First-principles data

PBEsol gives ThTeF2 in Pmmn an elastic Debye temperature of 270.3 K.